{"compound": "ordered Ga0.75Al0.25P0.25As0.75", "space_group": "Pmm2", "method": "GGA-PBEsol", "lowest Γ-point phonon frequency excluding acoustic modes (imaginary reported as negative) [cm^-1]": 70.80}
{"compound": "CaAg2Ga3", "space_group": "P6/mmm", "method": "HSE", "lowest Γ-point phonon frequency excluding acoustic modes (imaginary reported as negative) [cm^-1]": 37.00}